{"formula": "Al4Si3O12", "sg": "I-42d", "case": "temperature: 300", "xc": "HSE06 hybrid DFT", "highest principal lattice thermal conductivity at 300 K from the Peierls–Boltzmann equation with the HSE06 hybrid functional [W/m·K]": 23.15, "orientation-averaged phonon thermal conductivity at 300 K excluding phonon-isotope scattering (BTE with the HSE06 hybrid functional) [W/m·K]": 20.70, "relative contribution of four-phonon processes to the scattering of heat-carrying modes at 300 K, from the Boltzmann transport equation with HSE06 [%]": 1.6, "thermal-conductivity-weighted median phonon mean free path at 300 K from HSE06 BTE calculations [nm]": 86.4, "300 K lattice thermal conductivity (LTC) along a from the Peierls–Boltzmann equation using HSE06 [W/m·K]": 23.15, "phononic thermal conductivity κ_ph parallel to the crystallographic b axis at 300 K from the BTE at the HSE06 level [W/m·K]": 23.15}
{"formula": "rhombohedral SrZrN₂", "sg": "R3̄m", "case": "temperature: 300", "xc": "derived from AMSET without the carriers' screening of phonons (r²SCAN's bands fitted to HSE06's, with spin-orbit coupling), and from the phonons' Boltzmann equation (r²SCAN)", "maximum figure of merit zT under electron doping at 300 K based on the computed lattice thermal conductivity": 0.09}
{"formula": "PbSi2O6", "sg": "P-31m", "xc": "r²SCAN+rVV10", "heat of formation [eV per atom]": -2.35}
{"formula": "monoclinic In₃AsSe₃", "sg": "Cm", "case": "(311̄) surface", "xc": "r²SCAN+rVV10", "E_surf [J/m2]": 0.55}
{"formula": "orthorhombic BeGaAsTe", "sg": "Pmn2₁", "xc": "r²SCAN+rVV10", "heat of formation [eV per atom]": -0.44}
{"formula": "Sr2RuH6", "sg": "Fm-3m", "xc": "r²SCAN+rVV10", "pressure derivative of the average refractive index (dn/dP) [10⁻³ per GPa]": 8.04, "maximum stress-optic coefficient [per TPa]": 4.18, "max. AOFM for longitudinal acoustic waves [10⁻¹⁵ s³/kg]": 3.10, "highest value of the Brillouin figure n⁷p²/(ρv) [10⁻⁹ m² s/kg]": 101.9}
{"formula": "monoclinic Ca₂CdSb₂", "sg": "Pm", "xc": "r²SCAN+rVV10", "total magnetic moment per atom [μB/atom]": 0.00}
{"formula": "tetragonal PbCm₂S₄", "sg": "I4̄2d", "xc": "HSE06 hybrid DFT", "maximum atomic magnetic moment μ_max [μ_B]": 6.76, "saturation magnetisation μ_0M_s [T]": 0.00, "E(lowest non-FM order) − E(FM) [meV per magnetic atom]": -6}
{"formula": "Th3P4-type titanium(IV) nitride", "sg": "I4̄3d", "xc": "r2SCAN meta-GGA", "heat of formation [eV per atom]": -1.48}
{"formula": "trigonal Mg₂AgB₃", "sg": "P3̄m1", "xc": "r2SCAN meta-GGA", "majority-minus-minority spin polarisation of the current [%]": 0.00}
{"formula": "Mg4Pt4GeSb3", "sg": "P-43m", "xc": "r²SCAN+rVV10", "computed band-gap energy [eV]": 0.00}
{"formula": "hexagonal YGaAl", "sg": "P6₃/mmc", "xc": "r2SCAN meta-GGA", "mean atomic volume [Å3/atom]": 20.7}
{"formula": "tetragonal AgAuGaAlTe₄", "sg": "I4̄", "xc": "HSE06 hybrid DFT", "mean atomic volume [Å3/atom]": 30.4}
{"formula": "Ra2SiSb4", "sg": "I-42d", "xc": "r2SCAN meta-GGA", "total magnetic moment per atom [μB/atom]": 0.00}
{"formula": "orthorhombic InGa₃N₄", "sg": "Pmn2₁", "xc": "r2SCAN meta-GGA", "mean atomic volume [Å3/atom]": 12.3}
{"formula": "orthorhombic Lu₂VReB₈", "sg": "Pmc2₁", "case": "temperature: 300", "xc": "Boltzmann equation in PET-MAD, on a structure that the potential relaxed and DFT didn't", "wave-like tunneling fraction of κ_L at 300 K from the Boltzmann transport equation with a machine learning potential [%]": 1.51, "fraction of the scattering of heat-carrying phonons arising from four-phonon (4ph) processes at 300 K in a Boltzmann transport calculation with a machine learning interatomic potential (MLIP) [%]": 3.8, "MLIP-BTE mean free path Λ_50 at 50% thermal conductivity accumulation at 300 K [nm]": 126.1, "a-axis lattice thermal conductivity at 300 K (BTE, machine-learned potential) [W/m·K]": 18.85, "MLIP-BTE κ_l ∥ b at 300 K [W/m·K]": 17.75, "lattice contribution to the c-axis thermal conductivity at 300 K from Boltzmann transport theory with a machine learning potential (MLP) [W/m·K]": 14.73}
{"formula": "distorted-rutile niobium dioxide", "sg": "I4₁/a", "experiment": "band gap = 0.88 eV", "xc": "HSE06 hybrid DFT", "computed band-gap energy [eV]": 1.51}
{"formula": "orthorhombic Cs₂SrCdBiAs", "sg": "Pmc2₁", "xc": "r²SCAN with spin-orbit coupling", "r2SCAN spin splitting at the conduction band minimum [meV]": 86, "r²SCAN linear spin-splitting constant α_CBM [eV Å]": 2.36, "relative weight of the Rashba component in the r2SCAN conduction-band-edge spin texture [%]": 69, "uniaxial spin fraction at the CB edge (r2SCAN) [%]": 96, "overall single-axis fraction of the CBM spin texture (r2SCAN) [%]": 95, "r2SCAN VBM valley splitting [meV]": 0.000}
{"formula": "rhombohedral NiPtO₂", "sg": "R3̄m", "case": "double counting: following, bands: r2scan, kelvin: 600", "xc": "r²SCAN+DMFT at 600 K, paramagnetic, with an assumed rate for phonons", "remark": "with mostly assumed scattering", "ρ(T = 600 K) calculated within DMFT [micro-ohm cm]": 23}
{"formula": "6H delafossite silver cobalt oxide", "sg": "P6₃/mmc", "xc": "r²SCAN+U", "mean atomic volume [Å3/atom]": 10.9}
{"formula": "cubic Zr₇Al", "sg": "Fm3̄m", "xc": "r2SCAN meta-GGA", "mass density [g/cc]": 6.18, "signed distance to the hull of all other phases (positive above) [meV/atom]": 103, "cohesive energy [eV per atom]": 5.48, "total DOS at the Fermi energy [per eV per atom]": 1.29}
{"formula": "rhombohedral Cs₃WMoN₅", "sg": "R3c", "case": "(101̄1) surface", "xc": "r2SCAN meta-GGA", "remark": "may be polar", "E_surf [J/m2]": 0.72}
{"formula": "orthorhombic Cs₄CdPdTe₄", "sg": "Ibam", "xc": "r²SCAN+rVV10", "mass density [g/cc]": 4.77, "signed distance to the hull of all other phases (positive above) [meV/atom]": 107, "cohesive energy [eV per atom]": 2.82}
{"formula": "trigonal Li₂MgCrRe₂B₆P₁₂", "sg": "P31m", "xc": "HSE06 hybrid DFT", "heat of formation [eV per atom]": -0.47}
{"formula": "Rb2WO2F4", "sg": "Cm", "xc": "HSE06 hybrid DFT", "computed band-gap energy [eV]": 5.87}
{"formula": "tetragonal Mg₅In₂Ga", "sg": "I4/mcm", "xc": "r2SCAN meta-GGA", "intermediate-to-maximum principal plasma frequency ratio": 0.91, "α_sol (flat surface) [%]": 15, "daylight transmittance at a film thickness of 10 nm [%]": 19, "Q_LSP (−ε′/ε″) at 532 nm": 2.01, "reflectance R at λ = 532 nm [%]": 84, "reflectivity difference ΔR between polarisations at λ = 532 nm [points]": 4}
{"formula": "monoclinic ZnAlP₂N₅", "sg": "Cm", "case": "temperature: 300, grain: 20", "xc": "r2SCAN meta-GGA", "lattice contribution to the thermal conductivity at 300 K, maximized over direction (Boltzmann equation, r2SCAN functional) [W/m·K]": 48.42, "Tr(κ_L)/3 of the isotopically pure material at 300 K (BTE, r2SCAN functional) [W/m·K]": 26.85, "four-phonon scattering fraction for heat-carrying modes at 300 K from the Boltzmann transport equation with r2SCAN [%]": 8.9, "thermal-conductivity-weighted median phonon mean free path at 300 K from r2SCAN BTE calculations [nm]": 47.6, "r2SCAN-BTE κ_l ∥ a at 300 K [W/m·K]": 15.39, "r2SCAN lattice thermal conductivity κ_L in the b direction at 300 K from the phonon Boltzmann equation [W/m·K]": 48.42}
{"formula": "ZrTaB4", "sg": "R-3m", "case": "(10-17) surface", "xc": "r2SCAN meta-GGA", "E_surf [J/m2]": 3.07}
{"formula": "orthorhombic CoBeB", "sg": "Cmcm", "xc": "DFT (PBEsol)", "mass density [g/cc]": 5.72, "signed distance to the hull of all other phases (positive above) [meV/atom]": 68, "total DOS at the Fermi energy [per eV per atom]": 0.47}
{"formula": "CaGa2O4", "sg": "P21/m", "xc": "r2SCAN meta-GGA", "total magnetic moment per atom [μB/atom]": 0.00}
{"formula": "monoclinic Li₃BeGeP₃", "sg": "Cm", "case": "(100) surface", "xc": "r2SCAN meta-GGA", "remark": "may be polar", "E_surf [J/m2]": 0.64}
{"formula": "trigonal HfTeSe", "sg": "P3m1", "case": "temperature: 300, bands: hse06, doping: 20", "xc": "Boltzmann transport at a constant relaxation time (r²SCAN's bands fitted to HSE06's, with spin-orbit coupling)", "Seebeck coefficient at 300 K and an electron concentration of 10²⁰ cm⁻³ in the constant relaxation time approximation [μV K⁻¹]": -194, "conductivity effective mass at an electron concentration of 10²⁰ cm⁻³ and 300 K [mₑ]": 0.47, "N_v*K* for electrons (n = 10²⁰ cm⁻³, T = 300 K)": 8.6, "(S²σ)_max for electron doping (CRTA, τ = 10 fs, T = 300 K) [μW/(cm K²)]": 27.3, "n-type PF_max (best axis, 300 K, τ = 10 fs) [μW/(cm K²)]": 40.6, "thermoelectric power factor (PF) anisotropy ratio, best/worst axis, with electron doping optimized for the best axis (T = 300 K)": 25.0}